First-principles data

Calculations on a C atom (bonded to 3 H and C; one of 2 alike) of intact adsorbed iPrOH on pristine (010) facet of Pnma NiSi (smallest lattice constant b) (adsorption density 0.89 nm⁻²) with r²SCAN+rVV10 (remark: the thin slab distorts; the surface is metastable, as it has a lower form) yield a r(C-H) of 1.09 Å, a d(C–C) of 1.51 Å and a height relative to the topmost heavy atom of the surface before adsorption of 3.4 Å.
Calculations on oxygen vacancy in amorphous gallium–zinc oxide (Ga:Zn atomic ratio 2:1) (number of atoms: 168, sample index: 6) with r2SCAN (remark: a learned potential made the glass; not checked against measurements; the RPA puts such levels lower in energy; corrected for the glass's own relaxation) yield a thermodynamic (+2/0) level measured downwards from the conduction band minimum, with the site optimized separately for each charge state of 0.42 eV.
With HSE06-D3(BJ)//r²SCAN+rVV10, we obtain for the reaction GaCl(g) → GaCl* (adsorption of a growth species) on bare AlN(11-20) (calculated in a cell of 1.07 square nanometers) (remark: not checked against measurements) an adsorption energy (negative if bound) of -2.40 eV.
With r²SCAN-D4//PBE0-D3(BJ), we obtain for the gas-phase reaction SiI3OC(CH3)(CHC(CH3)(O)) → CH3CCC(CH3)O + SiI3OH (remark: not checked against measurements) a ΔH<sub>rxn</sub> at 298 K of 161.8 kJ/mol.